First-principles data

Crystal  Symmetry  System  Method  Calculated energy band gap [eV]
AsNi2GaO6  R3  -  CAM-B3LYP  6.3
Cs4Pb4I3Cl9  Pm  +3% biaxial strain in the (100) plane  GGA-PBEsol  2.5
Ga4Al2AsSb5  C2  -0.5% biaxial strain in the (001) plane  HSE  1.2
CsRbPdSi2  P3m1  -  HSE  1.0